First-principles data

| Formula | Space group | Case | Theory | Result |
|---|---|---|---|---|
| IrSb2 | P21/c | - | r²SCAN | dE_g/dT due to thermal expansion at 300 K -0.06 meV/K; ΔEg from zero-point lattice expansion -5 meV; implicit (lattice dilation) shift of Eg at 300 K from its static-lattice value -20 meV |
| YOCl | R-3m | at 300 K | r2SCAN+rVV10 | a-axis κph within one 100 nm crystallite 12 W m⁻¹ K⁻¹; intragrain lattice thermal conductivity along b for a grain size of 100 nm 12 W m⁻¹ K⁻¹; lattice contribution to the thermal conductivity along c within one grain of size 100 nm 0.87 W m⁻¹ K⁻¹ |